tetragonal NbGa [No. 141] by TM => density of states within about 0.2 eV of the Fermi level 0.291 states/eV per atom